{"formula": "a-InGaZnO (In:Ga:Zn = 3:2:1)", "case": "Ga atom (bonded to 4 O; 2.36 Å from the defect) at interstitial H (charge +1; as a hydroxyl; nearest metals Ga at 2.4 Å, Ga at 2.6 Å, Ga at 2.6 Å, In at 2.6 Å and In at 2.9 Å)", "xc": "r²SCAN", "remark": "such values missed their lab check; a learned potential made the glass; the sign means little, as η is near 1", "quadrupole coupling C_Q of ⁷¹Ga [MHz]": 7.4, "field-gradient asymmetry η": 0.97}
{"formula": "amorphous Ga2O3", "case": "Ga atom (bonded to 5 O; 1.62 Å from the defect) at an O vacancy (charge +2; the missing O was bonded to 3 Ga; nearest metals Ga at 1.6 Å, Ga at 2.1 Å, Ga at 2.2 Å, Ga at 3.1 Å and Ga at 3.3 Å)", "xc": "r²SCAN", "remark": "such values missed their lab check; a learned potential made the glass; includes a lasting rearrangement of the glass", "quadrupole coupling C_Q of ⁷¹Ga [MHz]": 20.0, "field-gradient asymmetry η": 0.10}
{"formula": "amorphous indium-gallium oxide (1:5 In:Ga)", "case": "Ga atom (bonded to 4 O; 2.93 Å from the defect) at interstitial H (charge +1; as a hydroxyl; nearest metals Ga at 2.5 Å, In at 2.6 Å, Ga at 2.6 Å, In at 2.6 Å and Ga at 2.7 Å)", "xc": "LAK on r2SCAN geometries", "remark": "such values missed their lab check; a learned potential made the glass", "quadrupole coupling C_Q of ⁷¹Ga [MHz]": 22.1}
{"formula": "a-InGaZnO (In:Ga:Zn = 1:3:6)", "case": "Ga atom (bonded to 4 O and 1 H; to 4 O without the defect; 1.89 Å from the defect) at interstitial H (charge -1; as H on metal; nearest metals Zn at 1.7 Å, Ga at 1.9 Å, Ga at 2.8 Å, In at 2.8 Å and Zn at 2.9 Å)", "xc": "HSE06 on r2SCAN geometries", "remark": "such values missed their lab check; a learned potential made the glass; usually not the lowest form at this charge", "quadrupole coupling C_Q of ⁷¹Ga [MHz]": 18.1}
{"formula": "a-InGaZnO (In:Ga:Zn = 2:3:1)", "case": "Ga atom (bonded to 5 O; 2.82 Å from the defect) at an O vacancy with one H 2.9 Å away (charge -1; as H on metal; the missing O was bonded to 1 In and 2 Ga; the metals nearest to the vacant site are Ga at 1.4 Å, Ga at 1.6 Å, In at 2.2 Å, Ga at 2.8 Å and Ga at 3.5 Å)", "xc": "r²SCAN", "remark": "such values missed their lab check; a learned potential made the glass; metals trap two of the electrons, and in HSE06 such forms are almost never as stable as charge +1", "quadrupole coupling C_Q of ⁷¹Ga [MHz]": -16.1, "field-gradient asymmetry η": 0.60}
{"formula": "amorphous gallium-zinc oxide (1:5 Ga:Zn)", "case": "Ga atom (bonded to 5 O; 2.62 Å from the defect) at interstitial H (charge -1; as H on metal; nearest metals Zn at 1.6 Å, Ga at 2.6 Å, Zn at 2.7 Å, Zn at 3.0 Å and Ga at 3.0 Å)", "xc": "LAK on r2SCAN geometries", "remark": "such values missed their lab check; a learned potential made the glass; usually not the lowest form at this charge; includes a lasting rearrangement of the glass", "quadrupole coupling C_Q of ⁷¹Ga [MHz]": -13.2}
{"formula": "amorphous In-Ga-Zn oxide (In:Ga:Zn = 1:2:1)", "case": "Ga atom (neighbours O at 1.75, 1.79 and 1.83 Å; nearest metal Zn at 2.59 Å; 2.38 Å from the defect) at an O vacancy (charge +2; the missing O was bonded to 2 In and 1 Ga; nearest metals Ga at 2.4 Å, In at 2.4 Å, In at 2.4 Å, Zn at 3.0 Å and In at 3.6 Å)", "xc": "HSE06 on r2SCAN geometries", "remark": "such values missed their lab check; a learned potential made the glass", "quadrupole coupling C_Q of ⁷¹Ga [MHz]": 58.0, "field-gradient asymmetry η": 0.60}
{"formula": "amorphous indium-gallium oxide (1:2 In:Ga)", "case": "Ga atom (bonded to 4 O at 1.84 to 1.88 Å) (the lower in coupling of 2 such), defect-free, quenched sample 8", "xc": "r2SCAN with semicore states", "remark": "such values missed their lab check; a learned potential made the glass", "quadrupole coupling C_Q of ⁷¹Ga [MHz]": -9.3}
{"formula": "amorphous gallium-zinc oxide (5:1 Ga:Zn)", "case": "Ga atom (with a share of the trapped electrons; neighbours O at 1.86, 1.93 and 1.94 Å; nearest metal Ga at 2.51 Å; 2.6 Å from the defect) at interstitial H (charge -1; as a hydroxyl; nearest metals Zn at 2.5 Å, Ga at 2.5 Å, Ga at 2.5 Å, Ga at 2.6 Å and Ga at 2.8 Å)", "xc": "r²SCAN", "remark": "such values missed their lab check; a learned potential made the glass; metals trap two of the electrons; includes a lasting rearrangement of the glass; the sign means little, as η is near 1", "quadrupole coupling C_Q of ⁷¹Ga [MHz]": -20.4, "field-gradient asymmetry η": 0.94}
{"formula": "amorphous gallium-zinc oxide (2:1 Ga:Zn)", "case": "Ga atom (bonded to 4 O at 1.82 to 1.90 Å), defect-free, quenched sample 6", "xc": "LAK on r2SCAN geometries", "remark": "such values missed their lab check; a learned potential made the glass", "quadrupole coupling C_Q of ⁷¹Ga [MHz]": -15.9}
{"formula": "amorphous indium-gallium oxide (3:1 In:Ga)", "case": "Ga atom (bonded to 5 O; 2.60 Å from the defect) at interstitial H (charge -1; as H on metal; nearest metals In at 1.8 Å, In at 2.3 Å, Ga at 2.4 Å, Ga at 2.6 Å and Ga at 2.9 Å)", "xc": "HSE06 on r2SCAN geometries", "remark": "such values missed their lab check; a learned potential made the glass; it may ionize in a larger cell; usually not the lowest form at this charge; the sign means little, as η is near 1", "quadrupole coupling C_Q of ⁷¹Ga [MHz]": -21.9}
{"formula": "a-InGaZnO (In:Ga:Zn = 1:4:1)", "case": "Ga atom (bonded to 4 O; 3.22 Å from the defect) at an O vacancy (charge +2; the missing O was bonded to 2 Ga and 1 Zn; nearest metals Ga at 2.2 Å, Zn at 2.5 Å, Ga at 2.9 Å, Ga at 3.0 Å and Ga at 3.2 Å)", "xc": "r²SCAN", "remark": "such values missed their lab check; a learned potential made the glass; includes a lasting rearrangement of the glass", "quadrupole coupling C_Q of ⁷¹Ga [MHz]": -24.3, "field-gradient asymmetry η": 0.59}
{"formula": "a-InGaZnO (In:Ga:Zn = 1:1:2)", "case": "Ga atom (bonded to 4 O; 2.90 Å from the defect) at an O vacancy with one H 3.7 Å away (charge -1; as H on metal; the missing O was bonded to 2 Ga and 1 Zn; the metals nearest to the vacant site are Zn at 1.4 Å, In at 1.9 Å, Zn at 2.3 Å, Ga at 3.0 Å and Zn at 3.3 Å)", "xc": "r²SCAN", "remark": "such values missed their lab check; a learned potential made the glass; metals trap two of the electrons, and in HSE06 such forms are almost never as stable as charge +1; the sign means little, as η is near 1", "quadrupole coupling C_Q of ⁷¹Ga [MHz]": 11.5, "field-gradient asymmetry η": 0.94}
{"formula": "amorphous In-Ga-Zn oxide (In:Ga:Zn = 1:3:2)", "case": "Ga atom (bonded to 5 O at 1.89 to 1.98 Å), defect-free, quenched sample 6", "xc": "LAK on r2SCAN geometries", "remark": "such values missed their lab check; a learned potential made the glass", "quadrupole coupling C_Q of ⁷¹Ga [MHz]": 14.6}
{"formula": "a-InGaZnO (In:Ga:Zn = 2:1:3)", "case": "Ga atom (bonded to 5 O; 2.95 Å from the defect) at interstitial H (charge -1; as H on metal; nearest metals Zn at 1.6 Å, In at 1.9 Å, Zn at 2.4 Å, Zn at 2.5 Å and Ga at 2.9 Å)", "xc": "LAK on r2SCAN geometries", "remark": "such values missed their lab check; a learned potential made the glass; usually not the lowest form at this charge", "quadrupole coupling C_Q of ⁷¹Ga [MHz]": 17.6}
{"formula": "amorphous InGaZnO₄ cooled from the melt at 270 K/ps", "case": "Ga atom (bonded to 4 O; 3.16 Å from the defect) at interstitial H (charge +1; as a hydroxyl; nearest metals Ga at 2.4 Å, Zn at 2.5 Å, Ga at 3.2 Å, Ga at 3.3 Å and In at 3.4 Å)", "xc": "r²SCAN", "remark": "such values missed their lab check; a learned potential made the glass; the sign means little, as η is near 1", "quadrupole coupling C_Q of ⁷¹Ga [MHz]": -9.6, "field-gradient asymmetry η": 0.95}
{"formula": "amorphous gallium-zinc oxide (1:1 Ga:Zn)", "case": "Ga atom (bonded to 5 O at 1.85 to 1.99 Å), defect-free, quenched sample 8", "xc": "r2SCAN with semicore states", "remark": "such values missed their lab check; a learned potential made the glass", "quadrupole coupling C_Q of ⁷¹Ga [MHz]": 14.7}
{"formula": "amorphous indium-gallium oxide (2:1 In:Ga)", "case": "Ga atom (bonded to 4 O; to 5 O without the defect; 2.07 Å from the defect) at an O vacancy holding one H (charge -1; as H on metal; the missing O was bonded to 3 In and 1 Ga; nearest metals In at 1.9 Å, Ga at 2.1 Å, In at 2.1 Å, In at 2.6 Å and In at 3.3 Å)", "xc": "LAK on r2SCAN geometries", "remark": "such values missed their lab check; a learned potential made the glass; the structure isn't a minimum in HSE06; it may ionize in a larger cell; metals trap two of the electrons, and in HSE06 such forms are almost never as stable as charge +1", "quadrupole coupling C_Q of ⁷¹Ga [MHz]": 19.8}
{"formula": "a-InGaZnO (In:Ga:Zn = 5:1:6)", "case": "Ga atom (with a share of the trapped electrons; neighbours O at 1.88, 1.91, 2.04 and 2.12 Å; nearest metal In at 2.75 Å; 2.75 Å from the defect) at interstitial H (charge -1; as a hydroxyl; nearest metals Zn at 2.4 Å, Zn at 2.4 Å, Zn at 2.4 Å, Ga at 2.6 Å and In at 2.7 Å)", "xc": "r²SCAN", "remark": "such values missed their lab check; a learned potential made the glass; it may ionize in a larger cell; metals trap two of the electrons, and in HSE06 such forms are almost never as stable as charge +1; includes a lasting rearrangement of the glass", "quadrupole coupling C_Q of ⁷¹Ga [MHz]": 11.0, "field-gradient asymmetry η": 0.49}